Simulation summary

We ran HSEsol on MgTiAgIn (P4mm, #99) and found that its theoretical bandgap is 0.00 eV.